Calculated properties

formula	space group	theory	density of states within about 0.2 eV of the Fermi energy [states/eV per atom]	spin polarization near the Fermi level [%]	maximum atom-resolved spin moment [μB]
PtFeSr2O6	P4/mmm	LAK	0.366	-42.46	3.685